When a (001) slab of orthorhombic elemental manganese (Mn) (space group No. 63) (13.1 Å film) is calculated with BEEF-vdW (remark: doubtful), the density of states within about 0.2 eV of the Fermi level is 1.396 states/eV per atom. When the (10-11) surface of Sc2Ag2C (space group R-3m) (11.2 Å film) is calculated with MVS, the density of states within about 0.2 eV of the Fermi level is 0.508 states/eV per atom.